Simulation summary

## cleavage of the Si–Si bond in the Si cluster model SiH$_2$(OH)-SiH(SiH$_3$)$_2$ by aqueous HF$_2$⁻, 3 further explicit waters, etchant at 1 mol/L, associative path
ωB97M-V/SMD//B3LYP-D4 results
remark: this method missed its lab check
electronic energy of the post-reactive complex measured from the reactants at infinite separation: -168.2 kJ mol⁻¹

## Zr–O bond cleavage by HF in the zirconium silicate cluster model Zr(OH)$_3$-OSi(OH)$_3$ in aqueous solution, 3 further explicit waters, etchant at 1 mol/L, a path on which the metal first binds the new group
ωB97M-V/SMD//B3LYP-D4 results
remark: this method missed its lab check; includes the metal's uptake of water; the metal may hold too few waters; forms with a further bridge, which can be much lower, were left out
electronic energy of the post-reactive complex measured from the reactants at infinite separation: -134.4 kJ mol⁻¹

## the aqueous cleavage of the Si-O bond of SiF3-OSi(OH)3 (a cluster model of SiO2) by NH2OH (by its O), 3 further explicit waters, etchant at 1 mol/L, associative path
ωB97M-V/SMD//B3LYP-D4 results
remark: this method missed its lab check
electronic energy of the post-reactive complex measured from the reactants at infinite separation: -90.5 kJ mol⁻¹

## aqueous Si–Si hydrolysis of the silicon model cluster SiF$_3$–Si(SiH$_3$)$_3$, 3 further explicit waters, in pure water, associative path
ωB97M-V/SMD//B3LYP-D4 results
remark: this method missed its lab check
electronic energy of the post-reactive complex measured from the reactants at infinite separation: -129.6 kJ mol⁻¹

## the aqueous cleavage of the Si-O bond of Si(OH)3-OAs(OH)2 (a cluster model of arsenic-doped oxide) by H3PO4, 3 further explicit waters, etchant at 1 mol/L, associative path
ωB97M-V/SMD//B3LYP-D4 results
remark: this method missed its lab check
electronic energy of the post-reactive complex measured from the reactants at infinite separation: -58.9 kJ mol⁻¹

## cleavage of the Si–N bond in the silicon nitride model cluster Si(NH$_2$)$_2$(OH)-NHSiH$_3$ by aqueous OH⁻ in the presence of N(CH$_3$)$_4$⁺, 3 further explicit waters, etchant at 1 mol/L, its parts already together, associative path
ωB97M-V/SMD//B3LYP-D4 results
remark: this method missed its lab check
electronic energy of the post-reactive complex measured from the reactants at infinite separation: -93.1 kJ mol⁻¹

## H$_2$O$_2$-induced oxidation in water of the Si–Ge linkage in a SiH$_2$(OH)–Ge(GeH$_3$)$_3$ cluster representing SiGe, 3 further explicit waters, etchant at 1 mol/L, multistep oxidation
ωB97M-V/SMD//B3LYP-D4 results
remark: this method missed its lab check
electronic energy of the post-reactive complex measured from the reactants at infinite separation: -490.4 kJ mol⁻¹

## aqueous-phase scission of the tin–oxygen bond in Sn(OH)$_3$-OSn(OH)$_3$ (a molecular model for SnO$_2$) by the HF$_2$⁻ ion, 3 further explicit waters, etchant at 1 mol/L, a path on which the metal first binds the new group
ωB97M-V/SMD//B3LYP-D4 results
remark: this method missed its lab check; includes the metal's uptake of water; the metal may hold too few waters; forms with a further bridge, which can be much lower, were left out
electronic energy of the post-reactive complex measured from the reactants at infinite separation: -188.0 kJ mol⁻¹

## reaction of NH$_2$OH, via its O atom, with the GeO$_2$ cluster model Ge(OH)$_3$-OGe(OH)$_3$ that breaks the Ge–O bond in aqueous solution, 3 further explicit waters, etchant at 1 mol/L, associative path
ωB97M-V/SMD//B3LYP-D4 results
remark: this method missed its lab check
electronic energy of the post-reactive complex measured from the reactants at infinite separation: -65.3 kJ mol⁻¹

## HF-induced gallium–oxygen bond cleavage in [Ga(OH)$_3$–OSi(OH)$_3$]⁻ (a molecular model of gallium silicate) in aqueous medium, 3 further explicit waters, etchant at 1 mol/L, a path on which the metal first binds the new group
ωB97M-V/SMD//B3LYP-D4 results
remark: this method missed its lab check; includes the metal's uptake of water; the metal may hold too few waters; forms with a further bridge, which can be much lower, were left out
electronic energy of the post-reactive complex measured from the reactants at infinite separation: -80.0 kJ mol⁻¹

## aqueous Si-Si bond breaking by H2O with the aid of 1,2-diaminoethane for silicon modeled as a SiH(SiH$_3$)$_2$-SiH$_3$ cluster, 3 further explicit waters, etchant at 1 mol/L, associative path
ωB97M-V/SMD//B3LYP-D4 results
remark: this method missed its lab check
electronic energy of the post-reactive complex measured from the reactants at infinite separation: -83.4 kJ mol⁻¹

## the aqueous cleavage of the Si-N bond of Si(NH2)2F-NHSiH3 (a cluster model of silicon nitride) by H3PO4, 6 further explicit waters, etchant at 1 mol/L, associative path
ωB97M-V/SMD//B3LYP-D4 results
remark: this method missed its lab check
electronic energy of the post-reactive complex measured from the reactants at infinite separation: -174.4 kJ mol⁻¹

## Ti–O bond cleavage by HCl in the titanium silicate cluster model Ti(OH)$_3$-OSi(OH)$_3$ in aqueous solution, 3 further explicit waters, etchant at 1 mol/L, its parts already together, a path on which the metal first binds the new group
ωB97M-V/SMD//B3LYP-D4 results
remark: this method missed its lab check; includes the metal's uptake of water; the metal may hold too few waters; forms with a further bridge, which can be much lower, were left out
electronic energy of the post-reactive complex measured from the reactants at infinite separation: -57.3 kJ mol⁻¹

## Si-N bond breaking by H2O (aqueous, Si3N4 cluster model Si(NH$_2$)$_3$-N(SiH$_3$)$_2$), 3 further explicit waters, in pure water, associative path
ωB97M-V/SMD//B3LYP-D4 results
remark: this method missed its lab check
electronic energy of the post-reactive complex measured from the reactants at infinite separation: -97.3 kJ mol⁻¹

## aqueous cleavage of the Si-H bond of Si(SiH3)(PH2)(OH)-H (a cluster model of silicon with phosphorus) by OH⁻, 3 further explicit waters, etchant at 1 mol/L, associative path
ωB97M-V/SMD//B3LYP-D4 results
remark: this method missed its lab check
electronic energy of the post-reactive complex measured from the reactants at infinite separation: -131.8 kJ mol⁻¹

## the aqueous cleavage of the Si-Si bond of Si(SiH3)(PH2)(OH)-SiH3 (a cluster model of silicon with phosphorus) by F⁻, 3 further explicit waters, etchant at 1 mol/L, associative path
ωB97M-V/SMD//B3LYP-D4 results
remark: this method missed its lab check
electronic energy of the post-reactive complex measured from the reactants at infinite separation: -124.0 kJ mol⁻¹

## the aqueous cleavage of the Si-O bond of Si(OH)3-OZr(OH)3 (a cluster model of a silicate of Zr) by HF2⁻, 3 further explicit waters, etchant at 1 mol/L, associative path
ωB97M-V/SMD//B3LYP-D4 results
remark: this method missed its lab check; includes the metal's uptake of water; the metal may hold too few waters; forms with a further bridge, which can be much lower, were left out
electronic energy of the post-reactive complex measured from the reactants at infinite separation: -127.0 kJ mol⁻¹

## F⁻-induced Si–Si bond breaking in water at a Si(OH)$_2$-Si edge position of the H-passivated Si10 cage mimicking Si(100), 3 further explicit waters, etchant at 1 mol/L, associative path
ωB97M-V/SMD//B3LYP-D4 results
remark: this method missed its lab check
electronic energy of the post-reactive complex measured from the reactants at infinite separation: -129.0 kJ mol⁻¹

## the aqueous cleavage of the Si-O bond of Si(OH)3-OB(OH)2 (a cluster model of borosilicate glass) by HF2⁻, 3 further explicit waters, etchant at 1 mol/L, associative path
ωB97M-V/SMD//B3LYP-D4 results
remark: this method missed its lab check
electronic energy of the post-reactive complex measured from the reactants at infinite separation: -80.8 kJ mol⁻¹

## HF$_2$⁻-induced splitting of the B–O bond in the borosilicate glass model B(OH)$_2$-OSi(OH)$_3$ under aqueous conditions, 3 further explicit waters, etchant at 1 mol/L, associative path
ωB97M-V/SMD//B3LYP-D4 results
remark: this method missed its lab check
electronic energy of the post-reactive complex measured from the reactants at infinite separation: -65.7 kJ mol⁻¹

## cleavage of the Si–N bond in the silicon nitride model cluster SiF$_3$-NHSiH$_3$ by aqueous HF$_2$⁻ in the presence of NH$_4$⁺, 3 further explicit waters, etchant at 1 mol/L, its parts already together, associative path
ωB97M-V/SMD//B3LYP-D4 results
remark: this method missed its lab check
electronic energy of the post-reactive complex measured from the reactants at infinite separation: -154.1 kJ mol⁻¹

## Si-N cleavage reaction in silicon nitride wet etching by aqueous OH⁻ (model cluster Si(NH$_2$)$_2$F-NHSiH$_3$), 1 further explicit water, etchant at 1 mol/L, associative path
ωB97M-V/SMD//B3LYP-D4 results
remark: this method missed its lab check; with so few waters the separated reactants lie too high, so the etchant seems too reactive
electronic energy of the post-reactive complex measured from the reactants at infinite separation: -94.4 kJ mol⁻¹

## cleavage of the Si–O bond by H$_2$O$_2$ (O–O bond retained) in water for the Si(OSiH$_3$)(OH)$_2$-OSiH$_3$ cluster model of SiO$_2$, 3 further explicit waters, etchant at 1 mol/L, associative path
ωB97M-V/SMD//B3LYP-D4 results
remark: this method missed its lab check
electronic energy of the post-reactive complex measured from the reactants at infinite separation: -15.3 kJ mol⁻¹

## aqueous cleavage of the Sn-O bond of Sn(OH)3-OZn(OH)(H2O)2 (a cluster model of an oxide of In, Ga, Zn or Sn, such as IGZO or ITO) by HF2⁻, 3 further explicit waters, etchant at 1 mol/L, a path on which the metal first binds the new group
ωB97M-V/SMD//B3LYP-D4 results
remark: this method missed its lab check; includes the metal's uptake of water; the metal may hold too few waters; forms with a further bridge, which can be much lower, were left out
electronic energy of the post-reactive complex measured from the reactants at infinite separation: -195.6 kJ mol⁻¹

## aqueous-phase scission of the germanium–silicon bond in Ge(SiH$_3$)(OH)$_2$-SiH$_3$ (a molecular model for SiGe) by the NH$_2$O⁻ ion, 3 further explicit waters, etchant at 1 mol/L, associative path
ωB97M-V/SMD//B3LYP-D4 results
remark: this method missed its lab check
electronic energy of the post-reactive complex measured from the reactants at infinite separation: -77.7 kJ mol⁻¹

## aqueous scission of the vanadium–oxygen bond in VO(OH)$_2$-OVO(OH)$_2$ (a molecular model for V$_2$O$_5$) by HF in the presence of H$_3$O⁺, 3 further explicit waters, etchant at 1 mol/L, its parts already together, a path on which the metal first binds the new group
ωB97M-V/SMD//B3LYP-D4 results
remark: this method missed its lab check; includes the metal's uptake of water; the metal may hold too few waters; forms with a further bridge, which can be much lower, were left out
electronic energy of the post-reactive complex measured from the reactants at infinite separation: -56.8 kJ mol⁻¹

## Si-O cleavage in SiF$_3$-OPO(OH)$_2$ (cluster model of PSG, etchant: HF$_2$⁻, solvent: water), 3 further explicit waters, etchant at 1 mol/L, associative path
ωB97M-V/SMD//B3LYP-D4 results
remark: this method missed its lab check
electronic energy of the post-reactive complex measured from the reactants at infinite separation: -183.3 kJ mol⁻¹

## the aqueous cleavage of the Si-N bond of Si(NHSiH3)2(OH)-NHSiH3 (a cluster model of silicon nitride) by OH⁻ with N(CH3)4⁺, 3 further explicit waters, etchant at 1 mol/L, its parts already together, associative path
ωB97M-V/SMD//B3LYP-D4 results
remark: this method missed its lab check
electronic energy of the post-reactive complex measured from the reactants at infinite separation: -103.6 kJ mol⁻¹

## H$_2$O$_2$-induced oxidation in water of the Ge–Si linkage in a Ge(SiH$_3$)(OH)$_2$–SiH$_3$ cluster representing SiGe, 2 further explicit waters, etchant at 1 mol/L, multistep oxidation
ωB97M-V/SMD//B3LYP-D4 results
remark: this method missed its lab check
electronic energy of the post-reactive complex measured from the reactants at infinite separation: -501.5 kJ mol⁻¹

## wet-etch step in which aqueous F⁻ breaks the Ge-Si bond of the SiGe cluster model Ge(SiH$_3$)(OH)$_2$-SiH$_3$, 1 further explicit water, etchant at 1 mol/L, associative path
ωB97M-V/SMD//B3LYP-D4 results
remark: this method missed its lab check; with so few waters the separated reactants lie too high, so the etchant seems too reactive
electronic energy of the post-reactive complex measured from the reactants at infinite separation: -39.0 kJ mol⁻¹

## aqueous-phase scission of the germanium–oxygen bond in Ge(OH)$_3$-OGe(OH)$_3$ (a molecular model for GeO$_2$) by the HF$_2$⁻ ion, 3 further explicit waters, etchant at 1 mol/L, associative path
ωB97M-V/SMD//B3LYP-D4 results
remark: this method missed its lab check
electronic energy of the post-reactive complex measured from the reactants at infinite separation: -75.9 kJ mol⁻¹

## aqueous-phase scission of the silicon–nitrogen bond in Si(CH$_3$)$_2$(NH$_2$)-NHSiH$_3$ (a molecular model for SiCN) by the HF$_2$⁻ ion, 3 further explicit waters, etchant at 1 mol/L, associative path
ωB97M-V/SMD//B3LYP-D4 results
remark: this method missed its lab check
electronic energy of the post-reactive complex measured from the reactants at infinite separation: -75.7 kJ mol⁻¹